First-principles data

When ordered TiSe0.5S1.5 (Cm) is calculated with r2SCAN+rVV10, the net moment is 0.0 μB per atom.
When TlIF6 (R-3m) is calculated with DFT-r2SCAN, the net moment is 0.0 μB per atom.
When WO3 (P6mm) is calculated with DFT-r2SCAN, the net moment is 0.0 μB per atom.
When Ca3Sb (P63/mmc) is calculated with DFT-PBE, the net moment is 0.0 μB per atom.
When Ag2CrReO6 (R-3) is calculated with r2SCAN+U, the net moment is 0.0 μB per atom.
When Hg3Te2F2 (I213) is calculated with DFT-r2SCAN, the net moment is 0.0 μB per atom.
We ran DFT-r2SCAN on Fe8Rh3Al (Pm) and found that its net moment is 2.0 μB per atom.
When LuTiSi (P4/nmm) is calculated with DFT-PBE, the net moment is 0.0 μB per atom.
When SrSnF4 (P4/nmm) is calculated with r2SCAN+rVV10, the net moment is 0.0 μB per atom.
When Rb3Co2O5 (P1) is calculated with r2SCAN+U (remark: the magnetic order is undecided), the net moment is 0.1 μB per atom.
When hexagonal GeSb2Te4 (R-3m) is calculated with optB86b-vdW, the net moment is 0.0 μB per atom.
When GdCu3 (Cmcm) is calculated with DFT-PBE, the net moment is 0.0 μB per atom.
We ran DFT-PBE on Hf4OsCu3 (Im-3m) and found that its net moment is 0.0 μB per atom.
When CuFeF6 (Pn-3) is calculated with r2SCAN+U, the net moment is 0.4 μB per atom.
When ordered Cs0.5K0.5AuS2 (P4/m) is calculated with DFT-r2SCAN, the net moment is 0.0 μB per atom.
When MgP4 (P21/c) is calculated with DFT-r2SCAN, the net moment is 0.0 μB per atom.
When U2Co3Si (P63/mmc) is calculated with DFT-r2SCAN, the net moment is 0.0 μB per atom.
We ran DFT-r2SCAN on NaCu2NbS4 (Ama2) and found that its net moment is 0.0 μB per atom.
When orthorhombic La2CoO4 (Cmce) is calculated with r2SCAN+U, the net moment is 0.0 μB per atom.
When ordered Sr0.2Ca0.8O (R-3m) is calculated with DFT-r2SCAN, the net moment is 0.0 μB per atom.
When MnO2 (P-31m) is calculated with DFT-r2SCAN, the net moment is 0.0 μB per atom.
When ZnHfN2 (P3m1) is calculated with r2SCAN+rVV10, the net moment is 0.0 μB per atom.
When Sc4BCl5 (C2/m) is calculated with DFT-PBEsol, the net moment is 0.0 μB per atom.
When (AsH2Cl)(PH2Cl) (P1) is calculated with DFT-r2SCAN, the net moment is 0.0 μB per atom.
When FrIF (I4/mmm) is calculated with DFT-r2SCAN, the net moment is 0.0 μB per atom.
We ran DFT-r2SCAN on cubic perovskite RbCrF3 and found that its net moment is 0.8 μB per atom.
We ran r2SCAN+U on weberite Na2NiInF7 and found that its net moment is 0.0 μB per atom. Measurements on Na2NiInF7 (Imma) find a saturation moment per atom of 0.00245 μB (spontaneous moment, extrapolated to 0 K, magnetisation).
When NpF3 (P63/mmc) is calculated with r2SCAN+rVV10, the net moment is 1.0 μB per atom.
When K2PdPo2 (Immm) is calculated with DFT-r2SCAN, the net moment is 0.0 μB per atom.
We ran r2SCAN+U+rVV10 on KNiCrF6 (P2/m) (remark: the magnetic order is undecided) and found that its net moment is 0.1 μB per atom.
When K2RhTe2 (Immm) is calculated with r2SCAN+rVV10 (remark: the magnetic order is undecided), the net moment is 0.2 μB per atom.
We ran DFT-r2SCAN on ordered Zr0.75Ti0.25Fe2 (R3m) and found that its net moment is 1.2 μB per atom.